Simulation summary

HfMoCP [No. 156] by PET-OMAD-S (machine-learned potential) => lowest zone-center optical phonon frequency (negative if imaginary) 144.4 cm^-1
InGa3Te2Se2 [P3m1], +2% uniaxial strain along [0001] by PBE+D3(BJ) => lowest zone-center optical phonon frequency (negative if imaginary) 17.11 cm^-1
Li2BiAsF12 [No. 2] by SevenNet-l3i5 (machine-learned potential) => lowest zone-center optical phonon frequency (negative if imaginary) 53.21 cm^-1
Sr2MgMoO6 [I4/m], +2.4% uniaxial strain along [100] by PET-OMat-S (machine-learned potential) => lowest zone-center optical phonon frequency (negative if imaginary) -53.57 cm^-1
KLaZr2O6 [P4/mmm] by MACE-MPA-0 (machine-learned potential) => lowest zone-center optical phonon frequency (negative if imaginary) -95.97 cm^-1
AgPt2BiO4 [No. 139] by MACE-MPA-0 (machine-learned potential) => lowest zone-center optical phonon frequency (negative if imaginary) 24.59 cm^-1
LiZn2 [No. 191] by DFT (PBEsol) => lowest zone-center optical phonon frequency (negative if imaginary) -35.26 cm^-1
SrAg2Si2 [No. 139] by r2SCAN meta-GGA => lowest zone-center optical phonon frequency (negative if imaginary) 86.62 cm^-1
HfCrFe2 [No. 123], -1.2% uniaxial strain along [001] by PET-MAD-S 1.6 (machine-learned potential) => lowest zone-center optical phonon frequency (negative if imaginary) 92.01 cm^-1
CdMgZn2Se4 [No. 111], +1.6% biaxial strain in the (110) plane by DFT (PBE) => lowest zone-center optical phonon frequency (negative if imaginary) 57.17 cm^-1
AlN [No. 225], -0.8% biaxial strain in the (111) plane by r2SCAN meta-GGA => lowest zone-center optical phonon frequency (negative if imaginary) 492.1 cm^-1
Al4SbP3 [P-43m], -1% uniaxial strain along [001] by MACE-MPA-0+D3(BJ) (machine-learned potential) => lowest zone-center optical phonon frequency (negative if imaginary) 96.57 cm^-1
KScRu2O6 [No. 121] by SevenNet-l3i5 (machine-learned potential) => lowest zone-center optical phonon frequency (negative if imaginary) -199.0 cm^-1
B3Ta3N8 [Pm] by PET-OMat-S+D3(BJ) (machine-learned potential) => lowest zone-center optical phonon frequency (negative if imaginary) -135.5 cm^-1
Zn4SSe2Te [P3m1] by MACE-MPA-0 (machine-learned potential) => lowest zone-center optical phonon frequency (negative if imaginary) 22.14 cm^-1
Mo8N5 [Cmmm] by PET-OMat-S (machine-learned potential) => lowest zone-center optical phonon frequency (negative if imaginary) -171.2 cm^-1
PtS2 [No. 164], +2% biaxial strain in the (0001) plane by GFN1-xTB (tight binding) => lowest zone-center optical phonon frequency (negative if imaginary) -136.9 cm^-1
YSc2AlN4 [No. 12] by PET-MAD-S 1.6 (machine-learned potential) => lowest zone-center optical phonon frequency (negative if imaginary) 28.75 cm^-1
CuSbCl4 [No. 12] by PET-OMat-S+D3(BJ) (machine-learned potential) => lowest zone-center optical phonon frequency (negative if imaginary) -75.23 cm^-1
In2PAs [No. 6] by DFT (PBEsol) => lowest zone-center optical phonon frequency (negative if imaginary) 39.97 cm^-1
Cd2Zn2SeSTe2 [No. 156] by Stillinger-Weber (force field) => lowest zone-center optical phonon frequency (negative if imaginary) 45.22 cm^-1
CsInHf2O6 [No. 123] by DFT (PBE) => lowest zone-center optical phonon frequency (negative if imaginary) -161.3 cm^-1
TaWMo2N2 [No. 11] by SevenNet-0 (machine-learned potential) => lowest zone-center optical phonon frequency (negative if imaginary) 55.67 cm^-1
GeSe, sheet by DFT (PBEsol) => lowest zone-center optical phonon frequency (negative if imaginary) 70.92 cm^-1
TiBiFe2O6 [No. 146] by MACE-MPA-0 (machine-learned potential) => lowest zone-center optical phonon frequency (negative if imaginary) 103.7 cm^-1
cubic SrTiO3 [Pm-3m] by DFT (PBE) => lowest zone-center optical phonon frequency (negative if imaginary) -135.1 cm^-1
Cs2PdI6 [No. 139] by DFT (PBE) => lowest zone-center optical phonon frequency (negative if imaginary) -30.78 cm^-1
WO3 [No. 63], -3% uniaxial strain along [100], other dimensions held by DFT (PBE) (remark: doubtful) => lowest zone-center optical phonon frequency (negative if imaginary) -64.49 cm^-1
spinel Y2CdS4 [Fd-3m], at 0.5 GPa by r²SCAN+D3(BJ)-ATM => lowest zone-center optical phonon frequency (negative if imaginary) 57.90 cm^-1, relative permittivity ε_r (electronic contribution, averaged over directions) 5.561, isotropically averaged refractive index n(λ → ∞) 2.358, birefringence (n_e − n_o) 0.000
Mo5Cr2 [No. 69] by MACE-MPA-0 (machine-learned potential) => lowest zone-center optical phonon frequency (negative if imaginary) 67.23 cm^-1
CaGa2P2 [No. 194] by DFT (PBE) => lowest zone-center optical phonon frequency (negative if imaginary) 55.59 cm^-1
Mg3PbS4 [No. 221], on the lattice of Mg3CdS4 by DFT (PBE) => lowest zone-center optical phonon frequency (negative if imaginary) 67.71 cm^-1